First-principles data

Within transition-state theory on rev-vdW-DF2//r2SCAN+rVV10, the reaction [C8H18O3P]* + MoCl5 → Cl* + [C8H18O3P]MoCl4* at a full inhibitor layer of octylphosphonic acid (bound by OctPO3H2 → PC8H18O3* + ½ H2; 5.4 per nm²), less one molecule per cell, on bare W(110) surface (1.48 nm² slab cell, gas phase at 10 Pa) (remark: not checked against measurements; from a constrained structure, not a true saddle; the reference layer relaxed to a lower form; with estimated vibrations) is found to have a log10(k_−1/s⁻¹) for the reverse step at 400 °C of 9.9. Within r2SCAN+rVV10, bis(hexafluoroacetylacetonato)copper adsorbed on methyl-terminated amorphous SiO2 with residual OH (2.8 Si-CH3 and 1.4 OH per nm²), a model of SiOCH (slab cell with a surface area of 2.90 nm²) (remark: not checked against measurements; one patch of a glass that a learned potential made; the slab may have a lower form) is found to have an adsorption energy for molecular (undissociated) adsorption, negative if favourable of -1.28 eV. Within RPBE//r2SCAN+rVV10, bis(N,N'-diisopropylacetamidinato)cobalt adsorbed on bare Cu(111) (1.48 nm² cell) (remark: not checked against measurements; a lower, reacted state exists; the adsorbed molecule has a nearly broken bond) is found to have an adsorption energy for molecular (undissociated) adsorption, negative if favourable of 2.18 eV. The reaction MoO2Cl2 → MoO2Cl* + Cl* at a full inhibitor layer of 1,2-ethanedithiol (bound by ethanedithiol → C2H5S2* + ½ H2; 3.4 per nm²), less one molecule per cell, on TiN(100) (clean surface) (slab cell with a surface area of 1.78 nm²) was studied in optB88-vdW//r2SCAN+rVV10 (remark: not checked against measurements; other bonds change too; the reference layer relaxed to a lower form), where its reaction energy from the separated reactants to the adsorbed products equals -3.34 eV. The reaction HfCp(NMe2)3 → Hf(C5H5)(NMe2)2* + NMe2* (HfCp(NMe2)3 = (cyclopentadienyl)tris(dimethylamido)hafnium) on adsorbate-free amorphous HfO2 (1.19 nm² slab cell, gas phase at 10 Pa) was studied in transition-state theory on ωB97M-V//r2SCAN+rVV10 (remark: r2SCAN+rVV10 missed its lab check on sticking probabilities; crowded by its periodic images; one patch of a glass that a learned potential made), where its common logarithm of the net per-site reaction rate in s⁻¹ at 150 °C, competition from other reactions ignored equals 4.1, its common logarithm of the net per-site reaction rate in s⁻¹ at 250 °C, competition from other reactions ignored equals 4.1, its common logarithm of the net per-site reaction rate in s⁻¹ at 350 °C, competition from other reactions ignored equals 4.0 and its common logarithm of the net per-site reaction rate in s⁻¹ at 450 °C, competition from other reactions ignored equals 4.0. Tetrakis(dimethylamido)hafnium adsorbed on a full inhibitor layer of butyl(dimethylamino)dimethylsilane (bound by SiMe2(nBu)(NMe2) → SiC8H20N* + ½ H2; 1.9 per nm²), less one molecule per cell, on bare Ru(0001) (1.57 nm² cell) was studied in transition-state theory on rev-vdW-DF2//r2SCAN+rVV10 (remark: not checked against measurements; the inhibitors move aside, over an unknown barrier; with estimated vibrations), where its activation energy of non-dissociative desorption at 250 °C (Arrhenius) equals 1.85 eV, its log10 of the molecular desorption rate constant in s⁻¹ at 150 °C equals 1.6, its log10 of the molecular desorption rate constant in s⁻¹ at 250 °C equals 5.8 and its log10 of the molecular desorption rate constant in s⁻¹ at 350 °C equals 8.6.